Relaxed structures from a DFT study of MoOCl3 adsorbed on Mo(110) precovered with 10.7 CO per nm²

They can include metastable forms and reference structures, such as a clean host or a free molecule. Learned potentials proposed many of the starting structures, and made any amorphous part.

A slab (C12Cl3Mo65O13), relaxed in rev-vdW-DF2 with the first 32 atoms held:
93
Lattice="10.9074 0 0 -3.6358 10.2836 0 0 0 27.5" pbc="T T F"
Mo 0 0 6
Mo 2.727 0 6
Mo 5.454 0 6
Mo 8.181 0 6
Mo -0.909 2.571 6
Mo 1.818 2.571 6
Mo 4.545 2.571 6
Mo 7.272 2.571 6
Mo -1.818 5.142 6
Mo 0.909 5.142 6
Mo 3.636 5.142 6
Mo 6.363 5.142 6
Mo -2.727 7.713 6
Mo 0 7.713 6
Mo 2.727 7.713 6
Mo 5.454 7.713 6
Mo 0.909 1.285 8.226
Mo 3.636 1.285 8.226
Mo 6.363 1.285 8.226
Mo 9.089 1.285 8.226
Mo 0 3.856 8.226
Mo 2.727 3.856 8.226
Mo 5.454 3.856 8.226
Mo 8.181 3.856 8.226
Mo -0.909 6.427 8.226
Mo 1.818 6.427 8.226
Mo 4.545 6.427 8.226
Mo 7.272 6.427 8.226
Mo -1.818 8.998 8.226
Mo 0.909 8.998 8.226
Mo 3.636 8.998 8.226
Mo 6.363 8.998 8.226
Mo 8.186 0.008 10.446
Mo -0.892 2.605 10.396
Mo 1.84 2.569 10.443
Mo 7.265 2.566 10.447
Mo -1.806 5.129 10.417
Mo -0.009 7.708 10.442
Mo -3.63 10.28 10.439
Mo 5.448 -0.001 10.454
Mo 4.56 2.556 10.46
Mo 3.641 5.143 10.461
Mo 0.918 5.151 10.47
Mo 6.35 5.152 10.475
Mo 2.722 7.697 10.452
Mo 5.441 7.72 10.491
Mo 8.159 7.71 10.486
Mo -0.904 10.266 10.47
Mo 0.923 1.306 12.639
Mo 9.117 1.312 12.581
Mo 7.275 6.367 12.6
Mo 3.64 1.265 12.702
Mo -0.025 3.817 12.676
Mo 2.723 3.835 12.681
Mo 5.441 3.791 12.695
Mo 8.167 3.852 12.671
Mo -0.933 6.428 12.684
Mo 1.803 6.435 12.742
Mo 4.544 6.429 12.73
Mo -1.843 8.996 12.714
Mo 0.938 9.02 12.731
Mo 3.61 8.998 12.65
Mo 6.368 9.128 12.668
Mo 6.427 1.257 12.756
C 8.286 0.051 14.03
O 6.074 6.835 14.138
C -1.951 6.664 14.416
C 0.514 6.662 14.415
C -0.489 9.303 14.388
C 0.129 1.683 14.475
C -0.925 4.133 14.474
C 4.594 4.112 14.508
C 1.815 4.161 14.465
C 7.33 4.168 14.5
C 1.917 9.273 14.492
C 2.991 1.698 14.575
C 5.934 1.722 14.678
Cl 3.301 6.71 14.922
Cl 7.444 9.163 14.91
Mo 5.113 8.287 14.975
O 4.741 10.248 15.325
O -2.24 6.699 15.541
O -0.123 1.735 15.607
O -1.067 4.221 15.625
O 1.649 4.236 15.616
O 7.147 4.337 15.632
O 0.491 6.737 15.585
O -0.606 9.331 15.558
O 2.122 9.338 15.637
O 2.84 1.776 15.721
O 4.433 4.186 15.656
O 5.846 1.814 15.824
Cl 5.143 7.96 17.249

A slab (C12Cl3Mo65O13), relaxed in rev-vdW-DF2 with the first 32 atoms held:
93
Lattice="10.9074 0 0 -3.6358 10.2836 0 0 0 27.5" pbc="T T F"
Mo 0 0 6
Mo 2.727 0 6
Mo 5.454 0 6
Mo 8.181 0 6
Mo -0.909 2.571 6
Mo 1.818 2.571 6
Mo 4.545 2.571 6
Mo 7.272 2.571 6
Mo -1.818 5.142 6
Mo 0.909 5.142 6
Mo 3.636 5.142 6
Mo 6.363 5.142 6
Mo -2.727 7.713 6
Mo 0 7.713 6
Mo 2.727 7.713 6
Mo 5.454 7.713 6
Mo 0.909 1.285 8.226
Mo 3.636 1.285 8.226
Mo 6.363 1.285 8.226
Mo 9.089 1.285 8.226
Mo 0 3.856 8.226
Mo 2.727 3.856 8.226
Mo 5.454 3.856 8.226
Mo 8.181 3.856 8.226
Mo -0.909 6.427 8.226
Mo 1.818 6.427 8.226
Mo 4.545 6.427 8.226
Mo 7.272 6.427 8.226
Mo -1.818 8.998 8.226
Mo 0.909 8.998 8.226
Mo 3.636 8.998 8.226
Mo 6.363 8.998 8.226
Mo 0.002 0.011 10.429
Mo 5.45 0.01 10.449
Mo 9.999 2.566 10.449
Mo 3.636 5.144 10.43
Mo 0.008 7.709 10.446
Mo 2.694 7.711 10.426
Mo 5.457 7.706 10.445
Mo -0.905 10.266 10.446
Mo 1.824 2.566 10.451
Mo 4.555 2.571 10.461
Mo 7.292 2.56 10.477
Mo -1.801 5.126 10.461
Mo 0.908 5.14 10.473
Mo 6.357 5.124 10.502
Mo -2.718 7.696 10.458
Mo 4.535 10.273 10.456
Mo 2.755 3.876 12.643
Mo 4.489 6.46 12.588
Mo 3.675 9.033 12.639
Mo 6.464 9.034 12.604
Mo 0.974 1.342 12.656
Mo 3.701 1.399 12.722
Mo 6.371 1.426 12.685
Mo 0.025 3.826 12.713
Mo 8.258 3.811 12.702
Mo 5.515 3.92 12.721
Mo -0.921 6.42 12.71
Mo 7.298 6.415 12.693
Mo 1.822 6.458 12.723
Mo -1.783 9.004 12.677
Mo 0.976 9.09 12.725
Mo 9.139 1.229 12.811
O 5.807 5.665 13.924
C 4.89 9.697 14.168
C 0.63 6.763 14.423
C -0.319 9.506 14.355
C 4.28 2.224 14.49
C -1.86 6.566 14.5
C 2.034 9.307 14.472
C 1.573 1.521 14.595
C 7.65 4.078 14.633
C 2.279 4.19 14.591
C 6.915 1.505 14.659
C 9.752 1.587 14.711
C -0.458 4.178 14.661
Mo 5.578 7.678 14.695
Cl 7.678 9.056 14.793
Cl 3.407 6.733 14.913
O 4.989 9.534 15.435
O -0.476 9.577 15.518
O 4.475 2.548 15.595
O -2.048 6.582 15.646
O 0.601 6.87 15.589
O 2.211 9.372 15.618
O 1.722 1.558 15.741
O 2.2 4.269 15.742
O 7.032 1.515 15.804
O 7.432 4.196 15.758
O -0.554 4.297 15.805
O 9.886 1.644 15.854
Cl 6.054 6.92 16.827

A slab (C12Cl3Mo65O13), relaxed in rev-vdW-DF2 with the first 32 atoms held:
93
Lattice="10.9074 0 0 -3.6358 10.2836 0 0 0 27.5" pbc="T T F"
Mo 0 0 6
Mo 2.727 0 6
Mo 5.454 0 6
Mo 8.181 0 6
Mo -0.909 2.571 6
Mo 1.818 2.571 6
Mo 4.545 2.571 6
Mo 7.272 2.571 6
Mo -1.818 5.142 6
Mo 0.909 5.142 6
Mo 3.636 5.142 6
Mo 6.363 5.142 6
Mo -2.727 7.713 6
Mo 0 7.713 6
Mo 2.727 7.713 6
Mo 5.454 7.713 6
Mo 0.909 1.285 8.226
Mo 3.636 1.285 8.226
Mo 6.363 1.285 8.226
Mo 9.089 1.285 8.226
Mo 0 3.856 8.226
Mo 2.727 3.856 8.226
Mo 5.454 3.856 8.226
Mo 8.181 3.856 8.226
Mo -0.909 6.427 8.226
Mo 1.818 6.427 8.226
Mo 4.545 6.427 8.226
Mo 7.272 6.427 8.226
Mo -1.818 8.998 8.226
Mo 0.909 8.998 8.226
Mo 3.636 8.998 8.226
Mo 6.363 8.998 8.226
Mo 5.441 0.005 10.433
Mo -0.893 2.605 10.44
Mo 1.845 2.563 10.429
Mo 4.561 2.558 10.446
Mo -1.819 5.145 10.419
Mo 3.644 5.145 10.449
Mo -0.007 7.712 10.44
Mo 4.536 10.271 10.435
Mo -0.004 0.009 10.455
Mo 7.282 2.561 10.461
Mo 0.894 5.136 10.486
Mo 6.357 5.161 10.484
Mo 2.718 7.691 10.455
Mo 5.454 7.718 10.488
Mo 8.169 7.702 10.481
Mo -0.91 10.274 10.461
Mo 0.941 1.294 12.646
Mo -0.023 3.844 12.609
Mo 7.277 6.369 12.637
Mo 3.644 9.044 12.625
Mo 3.659 1.266 12.675
Mo 6.389 1.269 12.706
Mo 9.145 1.345 12.716
Mo 2.709 3.818 12.662
Mo 5.411 3.782 12.678
Mo 8.124 3.868 12.687
Mo -0.944 6.379 12.719
Mo 1.834 6.475 12.703
Mo 4.56 6.463 12.721
Mo -1.808 9.011 12.731
Mo 0.95 9.031 12.71
Mo 6.398 9.105 12.653
C 4.842 10.178 14.102
O 6.029 6.563 14.215
C 9.242 2.586 14.384
C 1.726 3.914 14.426
C 0.429 6.45 14.392
C 4.515 4.013 14.491
C 7.215 4.201 14.486
C -1.894 6.285 14.506
C -0.624 9.074 14.454
C 1.882 9.231 14.495
C 0.665 1.279 14.674
C 3.378 1.492 14.69
C 6.178 1.663 14.711
Cl 3.214 6.627 14.859
Mo 5.105 8.123 14.929
Cl 7.452 8.809 14.915
O 4.895 10.094 15.393
O 9.389 2.868 15.513
O 1.419 3.944 15.55
O 4.357 4.089 15.641
O 7.042 4.333 15.624
O -2.126 6.272 15.642
O 0.536 6.488 15.562
O -0.619 9.055 15.626
O 2.125 9.281 15.634
O 0.573 1.292 15.82
O 3.33 1.549 15.839
O 6.197 1.753 15.856
Cl 5.074 7.674 17.198

A slab (C12Cl3Mo65O13), relaxed in rev-vdW-DF2 with the first 32 atoms held:
93
Lattice="10.9074 0 0 -3.6358 10.2836 0 0 0 27.5" pbc="T T F"
Mo 0 0 6
Mo 2.727 0 6
Mo 5.454 0 6
Mo 8.181 0 6
Mo -0.909 2.571 6
Mo 1.818 2.571 6
Mo 4.545 2.571 6
Mo 7.272 2.571 6
Mo -1.818 5.142 6
Mo 0.909 5.142 6
Mo 3.636 5.142 6
Mo 6.363 5.142 6
Mo -2.727 7.713 6
Mo 0 7.713 6
Mo 2.727 7.713 6
Mo 5.454 7.713 6
Mo 0.909 1.285 8.226
Mo 3.636 1.285 8.226
Mo 6.363 1.285 8.226
Mo 9.089 1.285 8.226
Mo 0 3.856 8.226
Mo 2.727 3.856 8.226
Mo 5.454 3.856 8.226
Mo 8.181 3.856 8.226
Mo -0.909 6.427 8.226
Mo 1.818 6.427 8.226
Mo 4.545 6.427 8.226
Mo 7.272 6.427 8.226
Mo -1.818 8.998 8.226
Mo 0.909 8.998 8.226
Mo 3.636 8.998 8.226
Mo 6.363 8.998 8.226
Mo -0.003 0.008 10.426
Mo 5.455 0 10.437
Mo 1.807 2.577 10.449
Mo 9.986 2.563 10.449
Mo 3.641 5.131 10.445
Mo 6.373 5.16 10.441
Mo 0.005 7.709 10.447
Mo 2.694 7.705 10.427
Mo 5.454 7.709 10.439
Mo 2.748 0.011 10.481
Mo 4.548 2.567 10.475
Mo 7.276 2.565 10.486
Mo -1.806 5.121 10.455
Mo 0.908 5.13 10.475
Mo -2.702 7.722 10.452
Mo 4.529 10.27 10.456
Mo 4.49 6.451 12.585
Mo 3.664 9.028 12.633
Mo 6.45 9.023 12.608
Mo 0.949 1.328 12.653
Mo 3.652 1.329 12.652
Mo 6.332 1.369 12.679
Mo -0.003 3.813 12.707
Mo 2.728 3.831 12.671
Mo 8.216 3.785 12.704
Mo -0.936 6.405 12.701
Mo 1.808 6.443 12.723
Mo 7.273 6.374 12.653
Mo -1.804 8.974 12.691
Mo 0.974 9.071 12.736
Mo 9.12 1.222 12.818
Mo 5.441 3.861 12.812
O 5.839 5.707 13.925
C 4.865 9.717 14.167
C 0.593 6.725 14.419
C -0.332 9.461 14.356
C 1.638 1.518 14.55
C 4.584 3.092 14.498
C -1.91 6.551 14.469
C 2.012 9.215 14.49
C 7.56 4.007 14.626
C -0.607 4.162 14.618
C 2.059 4.175 14.556
C 6.758 1.43 14.694
C 9.762 1.558 14.714
Mo 5.536 7.697 14.697
Cl 7.652 9.052 14.798
Cl 3.4 6.638 14.902
O 4.946 9.547 15.437
O -0.485 9.552 15.518
O 4.378 2.822 15.616
O -2.131 6.563 15.609
O 0.553 6.823 15.585
O 2.201 9.245 15.635
O 1.842 1.551 15.689
O 1.955 4.277 15.705
O 6.865 1.446 15.838
O 7.352 4.129 15.754
O -0.728 4.277 15.762
O 9.921 1.606 15.855
Cl 5.989 6.944 16.84

A slab (C12Cl3Mo65O13), relaxed in rev-vdW-DF2 with the first 32 atoms held:
93
Lattice="10.9074 0 0 -3.6358 10.2836 0 0 0 27.5" pbc="T T F"
Mo 0 0 6
Mo 2.727 0 6
Mo 5.454 0 6
Mo 8.181 0 6
Mo -0.909 2.571 6
Mo 1.818 2.571 6
Mo 4.545 2.571 6
Mo 7.272 2.571 6
Mo -1.818 5.142 6
Mo 0.909 5.142 6
Mo 3.636 5.142 6
Mo 6.363 5.142 6
Mo -2.727 7.713 6
Mo 0 7.713 6
Mo 2.727 7.713 6
Mo 5.454 7.713 6
Mo 0.909 1.285 8.226
Mo 3.636 1.285 8.226
Mo 6.363 1.285 8.226
Mo 9.089 1.285 8.226
Mo 0 3.856 8.226
Mo 2.727 3.856 8.226
Mo 5.454 3.856 8.226
Mo 8.181 3.856 8.226
Mo -0.909 6.427 8.226
Mo 1.818 6.427 8.226
Mo 4.545 6.427 8.226
Mo 7.272 6.427 8.226
Mo -1.818 8.998 8.226
Mo 0.909 8.998 8.226
Mo 3.636 8.998 8.226
Mo 6.363 8.998 8.226
Mo 8.192 0.006 10.383
Mo -0.894 2.611 10.398
Mo -1.81 5.13 10.425
Mo 0.012 7.7 10.442
Mo 2.708 7.694 10.449
Mo 1.808 10.279 10.44
Mo -0.005 0.034 10.475
Mo 1.825 2.563 10.463
Mo 4.553 2.563 10.45
Mo 7.267 2.574 10.452
Mo 0.917 5.138 10.487
Mo 3.638 5.142 10.464
Mo 6.36 5.161 10.475
Mo 5.436 7.72 10.453
Mo 8.147 7.726 10.517
Mo -0.906 10.255 10.48
Mo 9.084 1.343 12.64
Mo 7.272 6.389 12.61
Mo -1.813 8.971 12.602
Mo 3.603 9.072 12.558
Mo 0.853 1.227 12.655
Mo 3.624 1.237 12.688
Mo 6.368 1.281 12.702
Mo -0.045 3.84 12.699
Mo 2.672 3.781 12.691
Mo 5.412 3.795 12.7
Mo 8.135 3.882 12.686
Mo 1.865 6.447 12.736
Mo 4.584 6.445 12.68
Mo -0.907 6.454 12.713
Mo 0.941 8.997 12.811
Mo 6.275 9.004 12.833
O 6.048 7.291 14.032
C 8.429 0.105 14.125
C 10.017 2.025 14.334
C 2.442 8.96 14.344
C 1.655 4.044 14.447
C 7.226 4.37 14.447
C -0.959 4.523 14.408
C 0.557 6.778 14.401
C -1.951 7.001 14.356
C 2.808 1.662 14.485
C 4.552 3.826 14.541
C 0.037 9.463 14.555
Cl -3.027 9.807 14.558
C 5.946 1.52 14.691
Cl 3.383 6.28 14.865
Mo 4.543 8.356 14.988
O 8.437 0.046 15.406
O -0.649 2.054 15.482
O -2.307 7.156 15.457
O 2.524 1.702 15.613
O 1.5 4.132 15.601
O 7.031 4.61 15.571
O -1.137 4.65 15.554
O 0.561 6.835 15.573
O 2.579 8.951 15.579
O 4.378 3.786 15.688
O -0.23 9.496 15.684
O 5.865 1.524 15.84
Cl 5.328 7.825 17.09

A slab (C12Cl3Mo65O13, net moment 0.7 μB), relaxed in rev-vdW-DF2 with the first 32 atoms held:
93
Lattice="10.9074 0 0 -3.6358 10.2836 0 0 0 27.5" pbc="T T F"
Mo 0 0 6
Mo 2.727 0 6
Mo 5.454 0 6
Mo 8.181 0 6
Mo -0.909 2.571 6
Mo 1.818 2.571 6
Mo 4.545 2.571 6
Mo 7.272 2.571 6
Mo -1.818 5.142 6
Mo 0.909 5.142 6
Mo 3.636 5.142 6
Mo 6.363 5.142 6
Mo -2.727 7.713 6
Mo 0 7.713 6
Mo 2.727 7.713 6
Mo 5.454 7.713 6
Mo 0.909 1.285 8.226
Mo 3.636 1.285 8.226
Mo 6.363 1.285 8.226
Mo 9.089 1.285 8.226
Mo 0 3.856 8.226
Mo 2.727 3.856 8.226
Mo 5.454 3.856 8.226
Mo 8.181 3.856 8.226
Mo -0.909 6.427 8.226
Mo 1.818 6.427 8.226
Mo 4.545 6.427 8.226
Mo 7.272 6.427 8.226
Mo -1.818 8.998 8.226
Mo 0.909 8.998 8.226
Mo 3.636 8.998 8.226
Mo 6.363 8.998 8.226
Mo 5.442 0.008 10.417
Mo 7.261 2.578 10.417
Mo 9.078 5.149 10.418
Mo -0.012 7.72 10.416
Mo 2.73 -0.001 10.458
Mo 8.182 0.001 10.488
Mo -0.908 2.571 10.488
Mo 1.838 2.557 10.458
Mo 4.548 2.569 10.458
Mo 0.909 5.141 10.487
Mo 3.656 5.128 10.457
Mo 6.367 5.14 10.458
Mo -2.724 7.711 10.458
Mo 2.727 7.713 10.487
Mo 5.475 7.699 10.458
Mo -3.616 10.271 10.458
Mo 9.065 1.305 12.626
Mo -0.023 3.875 12.626
Mo 1.794 6.448 12.624
Mo 3.61 9.019 12.623
Mo 0.917 1.281 12.688
Mo 3.656 1.274 12.712
Mo 6.368 1.288 12.66
Mo 5.476 3.842 12.709
Mo 2.736 3.854 12.686
Mo 8.188 3.858 12.66
Mo -0.902 6.429 12.656
Mo 4.556 6.423 12.686
Mo 7.291 6.415 12.718
Mo -1.796 8.985 12.71
Mo 0.913 9.002 12.658
Mo 6.371 8.992 12.689
C -0.036 1.954 14.338
C 1.787 4.528 14.338
C 3.585 7.109 14.315
C 5.411 9.669 14.331
C 6.58 6.917 14.546
C 2.974 1.764 14.566
C 4.787 4.335 14.557
C -2.477 9.47 14.564
C 6.169 1.464 14.689
C 7.969 4.049 14.682
C -1.087 6.61 14.681
C 0.713 9.18 14.686
O -0.41 2.217 15.421
O 1.423 4.793 15.424
O 3.203 7.386 15.394
O 5.029 9.927 15.413
O 2.785 1.9 15.706
O 4.602 4.471 15.698
O 6.379 7.049 15.693
O -2.663 9.599 15.705
O 6.102 1.526 15.84
O 7.892 4.114 15.834
O -1.141 6.676 15.833
O 0.645 9.24 15.838
O 6.297 9.029 18.082
Cl 4.185 6.506 18.344
Cl 7.959 6.21 18.559
Mo 6.145 7.508 18.743
Cl 6.046 7.894 20.949
